Simulation summary

TaRu in contact with GaN(000$\bar{1}$) was studied in r2SCAN with HSE06 band edges (remark: this method failed its lab check), where its Schottky barrier to the conduction band equals 0.40 eV and its Schottky barrier to the valence band equals 2.75 eV.
Within r2SCAN with HSE06 band edges, RuGa on c-BN(001) (remark: this method failed its lab check) is found to have a Schottky barrier to the conduction band of 3.54 eV and a Schottky barrier to the valence band of 2.24 eV.
Within r2SCAN with HSE06 band edges, PdSi in contact with Si(001), with As segregated at the interface (remark: this method failed its lab check) is found to have a Schottky barrier to the conduction band of 0.39 eV and a Schottky barrier to the valence band of 0.72 eV.
Ca(111) on SiO2(0001) (quartz structure) was studied in r2SCAN+rVV10 with HSE06 band edges, where its Schottky barrier to the conduction band equals 1.09 eV.